According to r²SCAN's bands with HSE06's correction to the gap (without spin-orbit coupling), KNa2Cu3Sb2 (R-3m) (temperature: 300, doping: 20) has a calculated band gap of the band structure used (negative for band overlap) of 1.17 eV. According to r²SCAN's bands with HSE06's correction to the gap (without spin-orbit coupling), Rb2AuBi (Cmcm) (temperature: 600, doping: 19) has a calculated band gap of the band structure used (negative for band overlap) of 1.49 eV. At the r²SCAN's bands with HSE06+D3's correction to the gap (without spin-orbit coupling) level, Si$_5$H$_3$Cl (P3, no. 143) (temperature: 300, doping: 20) shows a calculated band gap of the band structure used (negative for band overlap) of 1.85 eV.